Computed values

| Formula | Space group | Functional | net magnetization [μ_B/atom] |
|---|---|---|---|
| PS2 | P-3m1, No. 164 | r²SCAN+rVV10 | 0.00 |